wurtzite AlN (space group P63mc), B on Al's site next to Ca on Al's site, charge 0, spin 1/2, about Cs symmetry, nucleus: Al with 4 N at 1.88 to 1.90 Å, 4.59 Å from the atom with the most spin, mean of 2 alike | HSE06 hybrid DFT (remark: the isotropic part lacks core polarization) | principal ²⁷Al hyperfine value (smallest in size): 2.08 MHz | principal ²⁷Al hyperfine value (middle in size): 2.10 MHz | principal ²⁷Al hyperfine value (largest in size): 5.51 MHz
α-aluminum(III) oxide (space group R-3c, #167), Re-on-Al substitution, charge +1, spin 3/2, about C3 symmetry, nucleus: Al with 6 O at 1.82 to 2.01 Å, 2.87 Å from the atom with the most spin, mean of 3 alike | HSE06 hybrid DFT (remark: the isotropic part lacks core polarization) | principal ²⁷Al hyperfine value (smallest in size): 4.49 MHz | principal ²⁷Al hyperfine value (middle in size): 4.61 MHz | principal ²⁷Al hyperfine value (largest in size): 6.89 MHz